First-principles data

According to optB88-vdW on rev-vdW-DF2 geometries, an ordered monolayer of the thiol C18H38S (R-SH → RS* + ½ H2, R = octadecyl) on clean Nb(110) single-crystal surface (4.34 molecules per square nanometre, with 1 in the computational cell) (remark: not checked against measurements) has a reaction energy per molecule (from the uncoated surface and the gas, negative if favourable) of -4.72 eV.
At the HSE06 level, the H–Sr complex (Hᵢ–Sr_Hf) in HZO [Pc, #7] (ordered alloy, ground-state structure in each charge state) (remark: not checked against measurements) shows a transition level above valence band (-1/-3) of 4.07 eV, a pressure coefficient of the transition level's height above the valence band (-1/-3) of 7 meV/GPa and a pressure coefficient of the transition level's depth below the conduction band (-1/-3) of 4 meV/GPa.